Computed values

LaCl3(10-10) surface, ligand transfer Cl* + H(Me2amd) → Me2amd* + HCl (Me2amd = N,N'-dimethylacetamidinate), which hands Me2amd to a top La atom (originally bonded to 8 Cl), 1.96 nm² cell
functional: r2SCAN+rVV10
Bader charge of the reacting La at the TS: 2.14 e
Bader charge of the reacting Cl at the TS: -0.62 e
Bader charge of the reacting H at the TS: 0.44 e